1. Co in place of Al at the NiAl(110) / 3C-SiC(111) (Si-terminated) coincidence interface, one solute atom per 1.16 nm², with SiC strained 1.4% and -0.6% to fit a 10:14 surface-cell match at 10.9° rotation: DFT-r2SCAN (remark: not checked against measurements; an idealized interface, with no sites tried inside the SiC) free-surface segregation energy from a substitutional site in bulk NiAl (negative if bound) (solute on the NiAl fracture surface) -0.03 eV